DFT results

At the LAK ΔSCF on r²SCAN geometries level, a metal with a share of the trapped electrons at an O vacancy holding one H (charge -1; with two electrons trapped on metals) in amorphous In-Ga-Zn oxide (In:Ga:Zn = 5:1:3) (remark: not checked against measurements; a learned potential made the glass; without the cell's charged background, about 0.2 eV higher per unit of positive charge; most sites may ionize in a larger cell; most sites are probably less stable than at charge +1) shows a ΔE_B(In 3d) relative to the In average in the defect-free film (mean of the 20 sites coordinated to 4 O) of -0.33 eV and a ΔE_B(In 3d) relative to the In average in the defect-free film (mean of the 6 sites coordinated to 5 O) of -0.45 eV. According to LAK ΔSCF on r²SCAN geometries, an In atom (with a share of the trapped electrons; neighbours O at 2.05, 2.23, 2.28, 2.41 and 2.53 Å; nearest metal In at 2.75 Å; 2.81 Å from the defect) at an O vacancy holding one H (charge -1; as H on metal; the missing O was bonded to 4 In; nearest metals In at 2.0 Å, In at 2.4 Å, Zn at 2.6 Å, In at 2.8 Å and In at 2.8 Å) in non-crystalline In–Ga–Zn oxide with [In]:[Ga]:[Zn] = 10:1:1 (remark: not checked against measurements; a learned potential made the glass; it may ionize in a larger cell; metals trap two of the electrons, and in HSE06 such forms are almost never as stable as charge +1; includes a lasting rearrangement of the glass; without the cell's charged background, about 0.2 eV higher per unit of positive charge) has an In 3d core-level binding energy shift relative to the In average in the defect-free film of -0.23 eV.